DFT results

At the RPBE//rev-vdW-DF2 level, the reaction CHOH* → CH* + OH* on Mo(110) shows a transition-state energy relative to the adsorbed reactant of 0.17 eV.

At the rev-vdW-DF2 level, splitting of chemisorbed Ru(CO) into a ruthenium adatom and adsorbed CO on Ru(10-15) (remark: this method missed its lab check; an earlier saddle may be higher) shows a transition-state energy relative to the adsorbed reactant of 0.19 eV.